Calculated properties

Crystal; Space group; System; Method; Result
InYN2; P4/mmm, tetragonal; V_N^0 defect (next to 4 In and 2 Y), 32-atom cell; DFT-PBEsol; "mean outward NN displacement Δr around the defect 0.048 Å; max. displacement of host atoms 0.084 Å"
GeHf2O6; C2, monoclinic; -; DFT-PBEsol; V/N 16.7 Å³/atom
Al3ScO6; R3, rhombohedral; F_O defect (site 1 of 2), 1 in 24; SevenNet-0+D3(BJ) (machine-learned potential); substitutional energy 0.95 eV
CuGa2; -; (110) thin film, about 10 Å thick, with Pt for the outermost Ga; DFT (LDA); work function φ 5.26 eV